| Compound | Symmetry | Method | Result |
|---|---|---|---|
| RbVO(SO<sub>4</sub>)<sub>2</sub> | P2<sub>1</sub>2<sub>1</sub>2<sub>1</sub>, orthorhombic | r²SCAN | electric field gradient (EFG) V<sub>zz</sub> at rubidium nuclei 3.80 ×10²¹ V/m²; η<sub>Q</sub>(Rb) 0.42; magnitude of C<sub>Q</sub>(Rb) 12.3 MHz; maximum rubidium nuclear quadrupole resonance (NQR) frequency 6.31 MHz; electric field gradient (EFG) V<sub>zz</sub> at vanadium nuclei -2.78 ×10²¹ V/m²; η<sub>Q</sub>(V) 0.94 |
| YTiPd6 | P4/mmm | r²SCAN | electric field gradient (EFG) V<sub>zz</sub> at yttrium nuclei 0.75 ×10²¹ V/m²; η<sub>Q</sub>(Y) 0.00; electric field gradient (EFG) V<sub>zz</sub> at titanium nuclei -0.61 ×10²¹ V/m²; η<sub>Q</sub>(Ti) 0.00; magnitude of C<sub>Q</sub>(Ti) 3.66 MHz; maximum titanium nuclear quadrupole resonance (NQR) frequency 0.784 MHz |
| KHgF | P4/nmm | r²SCAN+rVV10 | electric field gradient (EFG) V<sub>zz</sub> at potassium nuclei 3.04 ×10²¹ V/m²; η<sub>Q</sub>(K) 0.00; magnitude of C<sub>Q</sub>(K) 4.43 MHz; maximum potassium nuclear quadrupole resonance (NQR) frequency 2.22 MHz; electric field gradient (EFG) V<sub>zz</sub> at fluorine nuclei 1.29 ×10²¹ V/m²; η<sub>Q</sub>(F) 0.00 |
| LaCo<sub>2</sub>B<sub>2</sub>C | I4/mmm, tetragonal | r²SCAN | electric field gradient (EFG) V<sub>zz</sub> at lanthanum nuclei 11.9 ×10²¹ V/m²; η<sub>Q</sub>(La) 0.00; magnitude of C<sub>Q</sub>(La) 59.1 MHz; maximum lanthanum nuclear quadrupole resonance (NQR) frequency 12.7 MHz; electric field gradient (EFG) V<sub>zz</sub> at cobalt nuclei 4.86 ×10²¹ V/m²; η<sub>Q</sub>(Co) 0.00 |
| CaNbGe | P4/nmm, tetragonal | r²SCAN | electric field gradient (EFG) V<sub>zz</sub> at calcium nuclei -1.34 ×10²¹ V/m²; η<sub>Q</sub>(Ca) 0.00; magnitude of C<sub>Q</sub>(Ca) 1.32 MHz; maximum calcium nuclear quadrupole resonance (NQR) frequency 0.284 MHz; electric field gradient (EFG) V<sub>zz</sub> at niobium nuclei 1.07 ×10²¹ V/m²; η<sub>Q</sub>(Nb) 0.00 |
| Fr2KScCl6 | Fm-3m | r²SCAN+rVV10 | electric field gradient (EFG) V<sub>zz</sub> at francium nuclei 0.00 ×10²¹ V/m²; electric field gradient (EFG) V<sub>zz</sub> at potassium nuclei 0.00 ×10²¹ V/m²; electric field gradient (EFG) V<sub>zz</sub> at scandium nuclei 0.00 ×10²¹ V/m²; electric field gradient (EFG) V<sub>zz</sub> at chlorine nuclei 4.46 ×10²¹ V/m²; η<sub>Q</sub>(Cl) 0.00; magnitude of C<sub>Q</sub>(Cl) 8.81 MHz |
| Ta2Fe3Al | P63/mmc | r²SCAN | electric field gradient (EFG) V<sub>zz</sub> at tantalum nuclei -4.03 ×10²¹ V/m²; η<sub>Q</sub>(Ta) 0.00; magnitude of C<sub>Q</sub>(Ta) 309 MHz; maximum tantalum nuclear quadrupole resonance (NQR) frequency 66.3 MHz; electric field gradient (EFG) V<sub>zz</sub> at iron nuclei -3.32 ×10²¹ V/m²; η<sub>Q</sub>(Fe) 0.07 |
| Zr4Co2In3Sn2 | P2/m | r²SCAN | electric field gradient (EFG) V<sub>zz</sub> at cobalt nuclei -5.39 ×10²¹ V/m²; η<sub>Q</sub>(Co) 0.84; magnitude of C<sub>Q</sub>(Co) 54.7 MHz; maximum cobalt nuclear quadrupole resonance (NQR) frequency 10.8 MHz; electric field gradient (EFG) V<sub>zz</sub> at tin nuclei -12.7 ×10²¹ V/m²; η<sub>Q</sub>(Sn) 0.49 |